HSE06 on r²SCAN+rVV10 geometries run on Y-doped rocksalt Zn0.67Mg0.33O with Y on 12.5% of cation sites and charge-compensating cation vacancies on 6.25%, σ = 0, single SQS configuration, Zn23Mg16Y6O48 (remark: this method missed its lab check) finished: calculated bandgap energy (counting any defect levels) = 3.76 eV
HSE06 on r²SCAN+rVV10 geometries run on Ga-La co-doped h-BN-like AlN (12.5% Ga, 12.5% La of cation sites), constrained to be planar, σ = 0, single SQS configuration, Al36Ga6La6N48 (remark: this method missed its lab check) finished: calculated bandgap energy (counting any defect levels) = 2.86 eV
DFT-PBEsol run on tetragonal Hf0.5Zr0.5O2:Se (P42/nmc), 6.25% anion-site substitution, σ = 0, single SQS configuration, Hf16Zr16O60Se4 (remark: not checked against measurements; the tetragonal cell is distorted, and is tetragonal only on average) finished: calculated bandgap energy (counting any defect levels) = 1.67 eV
HSE06 on r²SCAN+rVV10 geometries run on wurtzite AlN with Mg on 25% of the cation sites and W on 8.33% of the cation sites, stress-free, one quasi-random Al32Mg12W4N48 cell (remark: this method missed its lab check) finished: calculated bandgap energy (counting any defect levels) = 1.40 eV